DFT results

crystal	system	theory	remark	quadrupole coupling C_Q of ⁷¹Ga [MHz]	field-gradient asymmetry η
amorphous InGaZnO$_{4}$	Ga atom (bonded to 4 O; 3.77 Å from the defect) at interstitial H (charge +1; as a hydroxyl; nearest metals Ga at 2.5 Å, Zn at 2.5 Å, Zn at 2.7 Å, Ga at 2.7 Å and Ga at 2.8 Å)	r2SCAN	such values missed their lab check; a learned potential made the glass; includes a lasting rearrangement of the glass; the sign means little, as η is near 1	-16.0	0.92